Task: estimate the GGA-PBEsol result for CoIrSrB$_2$ (No. 119).
Answer: softest optical mode frequency at q = 0 (negative if unstable) 105.6 cm-1

Task: estimate the AM05 result for a S atom occupying a P lattice site (site 2 of 4) in Al$_3$Ga$_5$N$_4$P$_4$ (No. 6) (1 out of 8).
Answer: theoretical energy gap between occupied and unoccupied states 0.000 eV